{"formula": "reduced-density amorphous InGaZnO4 (ρ = 4.75 g cm⁻³)", "case": "In atom (bonded to 5 O at 2.10 to 2.18 Å), quenched, defect-free, sample ID 6", "xc": "HSE06 on r2SCAN geometries", "remark": "such values missed their lab check, which had only other elements; a learned potential made the glass", "quadrupole coupling C_Q of ¹¹⁵In [MHz]": 257}
{"formula": "free-standing (100) film of 2 cation layers cut from body-centred tetragonal (P42/mnm) ZnO", "case": "Miller indices referred to a 5.5 × 5.5 × 3.3 Å cell, clean surface", "xc": "r2SCAN+rVV10", "remark": "the same calculation in HSE06 missed its lab check; the k-mesh can miss a band edge", "ionisation energy (from the bulk band edge, mean of both faces) [eV]": 5.77}
{"formula": "hexafluorobutadiene adsorbed on bare Si0.5Ge0.5(100), with buckled dimers (p(2×2))", "case": "coverage 0.82 × 10¹⁴ cm⁻², molecular state", "xc": "r2SCAN+rVV10", "remark": "one random arrangement of the alloy", "shortest bond from adsorbate C to surface Ge [Å]": 2.02, "shortest bond from adsorbate C to surface Si [Å]": 1.95, "largest change in C-C bond length on adsorption [Å]": 0.178, "largest change in C-F bond length on adsorption [Å]": 0.069}
{"formula": "gas-phase dissociative electron attachment e⁻ + IrCp(C4H6) → IrCp⁻ + 1,3-C4H6", "case": "ligand: butadiene", "xc": "r2SCAN-D4//ωB97X-D3(BJ)", "remark": "not checked against measurements", "thermochemical threshold energy at 0 K [eV]": 3.50}
{"formula": "bare RuAl(110)", "case": "surface Ru atom (bonded to 6 Al and 4 Ru, and to Cl of the adsorbate; 0.1 Å above the adsorbate-free surface's top heavy atom; one of 2 alike) beside reacted SiCl2 (split into ClSi (on Al and Ru) and Cl (on Al and Ru)), coverage 1.00 per nm²", "xc": "r2SCAN ΔSCF on r2SCAN+rVV10 geometries", "remark": "its lab check passed, but had no case like this; its calibration, in a metal, may not carry over; other products may be lower", "core-level Ru 3d5/2 binding energy (from the Fermi level, calibrated to one measured line) [eV]": 278.65}
{"formula": "diamond-cubic Ge", "sg": "Fd-3m", "case": "H interstitial, lowest-energy configuration for each charge state", "xc": "DD-r2SCAN", "relaxation volume (charge -1, Fermi level at the valence band top) [Å³]": 4.5, "relaxation volume (charge -1, Fermi level at the conduction band bottom) [Å³]": -3.2, "slope of the formation energy with tensile biaxial strain in the (001) plane (charge -1, Fermi level at the valence band top) [meV/%]": -27, "slope of the formation energy with tensile strain under uniaxial stress along [110] (charge -1, Fermi level at the valence band top, minimum over orientations) [meV/%]": -14, "slope of the formation energy with tensile strain under uniaxial stress along [110] (charge -1, Fermi level at the valence band top, maximum over orientations) [meV/%]": -13}
{"formula": "dried a-SiO2 with strained, exposed Si sites and 1.4 free OH/nm²", "case": "reaction [C4H9S]* + MoO2Cl2 → Cl* + [C4H9S]MoO2Cl at a full inhibitor layer of butanethiol (bound by BuSH → C4H9S* + H*; 0.7 per nm²), 1.45 nm² surface unit cell, gas-phase pressure of 10 Pa", "xc": "transition-state theory on HSE06-D3(BJ)//r2SCAN+rVV10", "remark": "not checked against measurements; one patch of a glass that a learned potential made; the slab has a lower form; with estimated vibrations", "Arrhenius activation energy of the reaction from the adsorbed state (400 °C) [eV]": 1.00, "log10 of the rate constant of the reaction from the adsorbed state in s⁻¹ (400 °C)": 4.3, "log10 of the reverse rate constant in s⁻¹ (400 °C)": 5.5, "log10 of the rate constant of desorption of the gaseous product in s⁻¹ (400 °C)": 12.6, "log10 of the reaction probability per collision (400 °C)": -7.2}
{"formula": "the gas-phase dissociative ionization e⁻ + AsH(CF3) → AsH⁺ + CF3 + 2 e⁻", "xc": "ωB97M-V//ωB97X-D3(BJ)", "remark": "not checked against measurements", "thermochemical threshold energy at 0 K [eV]": 12.01}
{"formula": "gaseous CHClI", "case": "name: chloroiodomethyl radical", "xc": "ωB97X-D3(BJ)", "harmonic wavenumber (mode 1 of 6 in ascending order) [cm-1]": 211, "harmonic wavenumber (mode 2 of 6 in ascending order) [cm-1]": 267, "harmonic wavenumber (mode 3 of 6 in ascending order) [cm-1]": 617, "harmonic wavenumber (mode 4 of 6 in ascending order) [cm-1]": 897, "harmonic wavenumber (mode 5 of 6 in ascending order) [cm-1]": 1210, "harmonic wavenumber (mode 6 of 6 in ascending order) [cm-1]": 3258}
{"formula": "the gas-phase ion-pair formation e⁻ + InH(OEt) → In(OEt)⁺ + H⁻ + e⁻", "xc": "CCSD(T)//ωB97X-D3(BJ)", "remark": "not checked against measurements", "thermochemical threshold energy at 0 K [eV]": 8.45}
{"formula": "Cu", "sg": "Fm-3m", "case": "free-standing 1.35 nm diameter [100] nanowire, 45 atoms/cell, 300 K, I ∥ wire axis", "xc": "r²SCAN", "remark": "not checked against measurements", "ballistic conductance (Fermi level shifted by -0.2 eV) [G₀]": 17.6, "ballistic conductance (Fermi level shifted by -0.1 eV) [G₀]": 17.8, "ballistic conductance (Fermi level shifted by +0.1 eV) [G₀]": 18.5, "ballistic conductance (Fermi level shifted by +0.2 eV) [G₀]": 14.4}
{"formula": "gaseous Pt(CO)2(PH3)", "case": "name: dicarbonyl(phosphine)platinum", "xc": "binary-encounter-Bethe (BEB) theory on Hartree-Fock orbitals with an ωB97M-V threshold", "remark": "not checked against measurements; Hartree-Fock's electronic state may differ from DFT's", "total electron-impact ionization cross section at 10 eV [Å²]": 0.291, "total electron-impact ionization cross section at 12 eV [Å²]": 1.04, "total electron-impact ionization cross section at 15 eV [Å²]": 2.44, "total electron-impact ionization cross section at 20 eV [Å²]": 5.37, "total electron-impact ionization cross section at 30 eV [Å²]": 10.2, "total electron-impact ionization cross section at 50 eV [Å²]": 14.4}
{"formula": "(0001) surface of ruthenium with one adatom", "case": "added Ru atom (originally bonded to 3 Ru) carrying 2 Cl and 2 CO, 1.57 nm² supercell", "xc": "r2SCAN+rVV10", "remark": "a state may be metastable; its electronic state is in doubt", "Bader charge of the Ru atom [e]": 0.55, "total Bader charge of the ligands [e]": -1.79, "outward displacement of the Ru atom [Å]": 0.24, "length of the Ru atom's shortest bond to the surface [Å]": 2.40, "number of the Ru atom's remaining bonds to the surface": 3}
{"formula": "rock-salt GaN co-doped with 16.7 at.% Mg and 8.33 at.% Nb (cation basis)", "case": "relaxed lattice parameters and positions (zero stress), one Ga36Mg8Nb4N48 SQS, no configurational averaging", "xc": "HSE06 on r2SCAN+rVV10 geometries", "remark": "this method missed its lab check", "calculated band gap (counting any defect levels) [eV]": 2.5}
{"formula": "a free-standing (111) film of 5 cation layers cut from polar orthorhombic (Pca21) HfO2", "case": "polar axis c, at +1.5% biaxial strain, bare", "xc": "r2SCAN+rVV10", "remark": "not checked against measurements; includes the effect of the field from its faces' net charge", "excess stress per face along the cell's 7.21 Å edge (positive if tensile) [N/m]": 2.99, "excess stress per face perpendicular to the cell's 7.21 Å edge (positive if tensile) [N/m]": 1.68, "magnitude of the shear excess stress per face along the cell's 7.21 Å edge [N/m]": 0.11}
{"formula": "amorphous SiOC (9 at.% C, no H, modeled as Si42C10O64)", "case": "reaction Si-O + NH3 → Si-NH2 + H-O of one molecule with one Si-O bond, for cleavage of one 1.67 Å bond selected for a low transition-state energy, where the attacked Si has 4 O neighbors and the departing O has 2 Si neighbors, with an Si–O–Si angle of 158°", "xc": "r2SCAN on r2SCAN+rVV10 geometries", "remark": "barely checked against measurements; the glass is a bond-switching model; probably about 0.2 eV too low, to judge by coupled cluster on molecules", "transition-state energy (relative to the free gas and the empty glass) [eV]": -0.21}
{"formula": "first intermediate in the aqueous cleavage of the Si-Ge bond of SiH2(GeH3)-GeH3 (a cluster model of SiGe) by HO2⁻ (keeping its O-O bond)", "case": "3 further explicit waters, etchant at 1 mol/L, associative path; at this point: adduct", "xc": "B3LYP-D4/C-PCM", "Si-Ge distance (bond to the leaving group) [Å]": 2.586, "Si-O distance (new bond) [Å]": 1.847, "angle between the new bond and the bond to the leaving group [degrees]": 177}
{"formula": "Sc-doped wurtzite GaN with Sc on 50% of cation sites", "case": "(0001) monodomain film, in-plane biaxial strain -2%, a single quasi-random Ga24Sc24N48 configuration", "xc": "DFT-LDA", "remark": "the same calculation in r2SCAN+rVV10 missed its lab check", "piezoelectric constant d33,f of a clamped film (along its normal) [pm/V]": 10.40}
{"formula": "surface reaction MoO2(NH)Br(ads) → MoO2NBr(ads) + H(ads) on the Mo/N-terminated (001) plane of β-Mo2N", "xc": "harmonic transition-state theory on RPBE//rev-vdW-DF2", "remark": "the program warned about an electronic state", "log10 of the forward rate constant in s⁻¹ (200 °C)": -2.2, "log10 of the forward rate constant in s⁻¹ (300 °C)": 0.5, "log10 of the forward rate constant in s⁻¹ (400 °C)": 2.4}
{"formula": "Al2O3 (amorphous, 7.2 surface F per nm²)", "case": "Cl atom (bonded to Ti; Cl-Ti 2.25 Å) of intact adsorbed TiCl4, surface concentration Γ = 0.90 nm⁻²", "xc": "HSE06 ΔSCF on r2SCAN+rVV10 geometries", "remark": "not checked against measurements; one small patch, and a learned potential made the glass; the surface is metastable, as it has a lower form; partly dissociated, with a bond stretched by over 18%; a bond of the surface opens", "core-level Cl 2p3/2 binding-energy shift (relative to Cl bonded to Ti in gaseous TiCl4) [eV]": -1.27}
{"formula": "amorphous indium gallium zinc oxide with an atomic ratio of In:Ga:Zn = 2:1:3", "case": "Zn atom (with a share of the trapped electrons; neighbours O at 1.87, 2.19 and 2.22 Å; nearest metal In at 2.46 Å; 2.41 Å from the defect) at an O vacancy holding one H (charge -1; as H on metal; the missing O was bonded to 1 In, 1 Ga and 2 Zn; nearest metals In at 1.9 Å, Ga at 1.9 Å, Zn at 2.4 Å, Zn at 2.4 Å and Zn at 3.4 Å)", "xc": "r²SCAN", "remark": "not checked against measurements; a learned potential made the glass; it may ionize in a larger cell; metals trap two of the electrons, and in HSE06 such forms are almost never as stable as charge +1; without the cell's charged background, about 0.2 eV higher per unit of positive charge; with the core hole its sign may differ", "initial-state Zn 1s binding-energy shift (relative to its element's mean in the defect-free film) [eV]": 1.30, "initial-state Zn 1s binding-energy shift (relative to the same atom without the defect) [eV]": 0.78}
{"formula": "single-layer MoS2 nanosheet", "case": "one impact of a neutral 5 eV Cl atom, incident along the normal, aimed at a point 0.1 Å from the highest Mo atom, on a line that passes 1.77 Å from S at the top and 1.80 Å from S at the top, slab at 0 K", "xc": "r2SCAN molecular dynamics", "remark": "not checked against measurements; one trajectory, not a mean", "number of the slab's bonds left broken": 0.00}
{"formula": "Zn–Ba pair (neutral atoms, isolated)", "case": "energies in the center-of-mass system, collision at zero impact parameter, lowest state found", "xc": "scalar-relativistic LDA", "remark": "not checked against measurements", "distance of closest approach (at 1 eV) [Å]": 2.466, "distance of closest approach (at 3 eV) [Å]": 2.108, "distance of closest approach (at 10 eV) [Å]": 1.737, "distance of closest approach (at 30 eV) [Å]": 1.433, "distance of closest approach (at 100 eV) [Å]": 1.125, "distance of closest approach (at 300 eV) [Å]": 0.884}
{"formula": "WBr2 on W(110)", "xc": "rev-vdW-DF2", "remark": "this method missed its lab check", "formation energy (against W(s), HBr(g) and H2(g)) [eV]": -2.96}